DFT results

Compound, Space group, Case, Method, Defect formation enthalpy ΔH_f [eV]
trigonal ordered MoS1.5Se0.5, #164, "neutral vacancy on the Mo sublattice (V_Mo) (next to 6 S), vs. pure elements, 36 atoms/cell", PBE+D3(BJ), 6.9
orthorhombic W2C, -, "neutral C self-interstitial (C_i), W-rich limit, 24-atom supercell", r2SCAN meta-GGA, 1.8